First-principles data

pristine RuAl(110), S atom (bonded to 2 Ru and Al of the surface) of reacted H2S (split into S (on Al and Ru) and 2 × H (on Ru)), coverage 1.00 per nm² / RPBE ΔSCF on r2SCAN+rVV10 geometries (remark: not checked against measurements; other products may be lower) / core-level S 2p3/2 binding-energy shift (relative to S bonded to 2 H in gaseous H2S, after adding the adsorbate-free surface's work function) -4.41 eV
surface of dried amorphous SiO$_2$, with exposed Si atoms under strain and 1.4 free OH per square nanometre, S atom (in C2H5S; bonded to C, and to Si of the surface; accepting an H bond from O) of reacted EtSH (split into C2H5S (on Si) and H (on O)), coverage 0.69 per nm² / HSE06 ΔSCF on r2SCAN+rVV10 geometries (remark: not checked against measurements; one small patch, and a learned potential made the glass; the surface is metastable, as it has a lower form; other products may be lower) / core-level S 2p3/2 binding-energy shift (relative to S bonded to H and C in gaseous EtSH) -0.92 eV
pristine surface of amorphous Al$_2$O$_3$, S atom (bonded to 2 H, and to Al of the surface; donating an H bond to O) of intact adsorbed H2S, coverage 0.90 per nm² / r2SCAN ΔSCF on r2SCAN+rVV10 geometries (remark: not checked against measurements; one small patch, and a learned potential made the glass; at best metastable, as a reacted form is lower) / core-level S 2p3/2 binding-energy shift (relative to S bonded to 2 H in gaseous H2S) 0.39 eV / initial-state part of the S 2p3/2 shift (relative to S bonded to 2 H in gaseous H2S) 1.80 eV / final-state (screening) part of the S 2p3/2 shift (relative to S bonded to 2 H in gaseous H2S) -1.41 eV
unpassivated silicon (100) in the p(2×2) tilted-dimer structure, S atom (bonded to 2 Si of the surface) of adsorbed atomic S, coverage 0.85 per nm² / r2SCAN ΔSCF on r2SCAN+rVV10 geometries (remark: not checked against measurements) / core-level S 2p3/2 binding-energy shift (relative to S bonded to 2 H in gaseous H2S) -3.60 eV / initial-state part of the S 2p3/2 shift (relative to S bonded to 2 H in gaseous H2S) 0.22 eV / final-state (screening) part of the S 2p3/2 shift (relative to S bonded to 2 H in gaseous H2S) -3.82 eV